DFT results

crystal & symmetry & case & method & remark & result \\
\hline
monoclinic HfO$_2$ & No. 14 & Zr$_\text{Hf}$–Y$_\text{Hf}$ complex, charge 0, spin 1/2, about C1 symmetry, nucleus: O with 2 Hf at 2.14 to 2.16 Å and 1 Y at 2.37 Å, with the most spin & DD-PBE0 on HSE06 geometries & - & isotropic hyperfine interaction with the oxygen-17 nucleus -41.1 MHz; electron–nuclear dipolar coupling constant T for ¹⁷O (A∥ = A$_{iso}$ + 2T) -116 MHz; ¹⁷O quadrupole coupling constant -13.9 MHz; spin density integrated over the atom's Voronoi cell 0.775 electrons \\
m-ZrO$_2$ & - & Cr$_\text{Zr}$, charge -2, spin 2, about C1 symmetry, nucleus: O with 1 Cr at 2.00 Å and 2 Zr at 2.00 to 2.10 Å, 2.0 Å from the atom with the most spin & DD-PBE0 on HSE06 geometries & - & isotropic hyperfine interaction with the oxygen-17 nucleus 2.91 MHz; electron–nuclear dipolar coupling constant T for ¹⁷O (A∥ = A$_{iso}$ + 2T) 0.27 MHz; ¹⁷O quadrupole coupling constant -0.64 MHz; spin density integrated over the atom's Voronoi cell 0.028 electrons \\
ZrHfO$_4$ & No. 7 & Co$_\text{Hf}$, polar orthorhombic phase, Hf and Zr in alternate (001) planes, charge -2, spin 3/2, about C1 symmetry, nucleus: O with 1 Zr at 2.05 Å, 1 Hf at 2.07 Å and 1 Co at 2.08 Å, 2.08 Å from the atom with the most spin & HSE & - & isotropic hyperfine interaction with the oxygen-17 nucleus -11.8 MHz; electron–nuclear dipolar coupling constant T for ¹⁷O (A∥ = A$_{iso}$ + 2T) -2.14 MHz; ¹⁷O quadrupole coupling constant 1.71 MHz; asymmetry parameter η 0.71; spin density integrated over the atom's Voronoi cell 0.033 electrons; spin-up minus spin-down s occupation in the atom's PAW sphere 0.004 electrons \\
alpha-Al2O3 & R-3c & Hf on Al's site next to a vacancy of Al, charge +2, spin 2, about C1 symmetry, nucleus: O with 3 Al at 1.84 to 2.01 Å, 3.07 Å from the atom with the most spin & PBEsol on HSE06 geometries & the ground state is unsure & isotropic hyperfine interaction with the oxygen-17 nucleus -6.27 MHz; electron–nuclear dipolar coupling constant T for ¹⁷O (A∥ = A$_{iso}$ + 2T) -22.1 MHz; ¹⁷O quadrupole coupling constant -8.07 MHz; spin density integrated over the atom's Voronoi cell 0.575 electrons \\
β-Ga$_2$O$_3$ & - & Cl$_\text{O}$–Ca$_\text{Ga}$ complex, charge +2, spin 1, on the Ga site with 4 O at a mean 1.84 Å and the O site with 3 Ga at a mean 1.91 Å, about C1 symmetry, nucleus: O with 2 Ga at 1.89 to 2.00 Å and 1 Ca at 2.18 Å, with the most spin & DD-PBE0 on HSE06 geometries & - & isotropic hyperfine interaction with the oxygen-17 nucleus -27.2 MHz; electron–nuclear dipolar coupling constant T for ¹⁷O (A∥ = A$_{iso}$ + 2T) -63.5 MHz; ¹⁷O quadrupole coupling constant -13.5 MHz; spin density integrated over the atom's Voronoi cell 0.838 electrons \\
alpha-quartz SiO$_2$ & No. 154 & K$_\text{i}$–C$_\text{Si}$ complex, charge 0, spin 1/2, about C1 symmetry, nucleus: O with 1 C at 1.37 Å, 1 Si at 1.64 Å and 1 K at 2.48 Å, 1.37 Å from the atom with the most spin & DD-PBE0 on HSE06 geometries & - & isotropic hyperfine interaction with the oxygen-17 nucleus -13.7 MHz; electron–nuclear dipolar coupling constant T for ¹⁷O (A∥ = A$_{iso}$ + 2T) -16.3 MHz; ¹⁷O quadrupole coupling constant -9.37 MHz; spin density integrated over the atom's Voronoi cell 0.082 electrons \\
cubic Y2O3 & Ia-3 & Si on Y's site, charge +2, spin 1/2, on the Y site with 6 O at a mean 2.28 Å, about C1 symmetry, nucleus: O with 1 Si at 1.68 Å and 3 Y at 2.48 to 2.78 Å, 2.75 Å from the atom with the most spin & HSE & - & isotropic hyperfine interaction with the oxygen-17 nucleus -7.71 MHz; electron–nuclear dipolar coupling constant T for ¹⁷O (A∥ = A$_{iso}$ + 2T) -9.70 MHz; ¹⁷O quadrupole coupling constant -3.83 MHz; asymmetry parameter η 0.27; spin density integrated over the atom's Voronoi cell 0.053 electrons; spin-up minus spin-down s occupation in the atom's PAW sphere 0.001 electrons \\